Calculated properties

tetragonal copper cadmium germanium selenide
functional: r2SCAN
magnetic moment: 0.0 μB per atom